Calculations on Cs₂BiPaO₆ (Fm-3m) with r2SCAN shifted to the HSE06 gap yield a n(0) of 2.26, an electronic part of the relative permittivity (εel) of 5.12, an index of refraction at 589 nm of 2.45, an optical absorption edge at 1 μm⁻¹ (direct transitions only) of 2.54 eV, a theoretical onset energy in excess of the band gap Eg of 0.35 eV and an optical absorption edge at 10 μm⁻¹ (direct transitions only) of 2.80 eV.

Calculations on C10H12CdO8 (C2/c) with r2SCAN+rVV10 shifted to the HSE06 gap yield a n(0) of 1.70, an electronic part of the relative permittivity (εel) of 2.91, an index of refraction at 589 nm of 1.74, a birefringence in the long-wavelength limit of 0.143, a Δn at 589 nm of 0.156 and an Abbe number of 31.

Calculations on PbYF5 (C2/c) with r2SCAN shifted to the HSE06 gap + SOC yield a n(0) of 1.72, an electronic part of the relative permittivity (εel) of 2.94, an index of refraction at 589 nm of 1.74, a birefringence in the long-wavelength limit of 0.020, a Δn at 589 nm of 0.020 and an Abbe number of 46.

Calculations on GdOS (Cmce) with r2SCAN shifted to the HSE06 gap yield a n(0) of 2.33, an electronic part of the relative permittivity (εel) of 5.45, an index of refraction at 589 nm of 2.42, a birefringence in the long-wavelength limit of 0.272, a Δn at 589 nm of 0.319 and an optical absorption edge at 1 μm⁻¹ (direct transitions only) of 3.21 eV.